Q: What does r2SCAN on HSE06 geometries give for ruthenium at an interstitial site (Ru(i)) in Si (charge 0, spin 1, about Td symmetry, nucleus: Si with 4 Si at 2.35 to 2.39 Å and 1 Ru at 2.74 Å, 2.74 Å from the atom with the most spin, mean of 6 alike) (remark: the isotropic part lacks core polarization)?
A: The A_iso(²⁹Si) is 1.71 MHz and the ²⁹Si anisotropic HFCC A_aniso (A∥ = A_iso + 2A_aniso) is 0.73 MHz.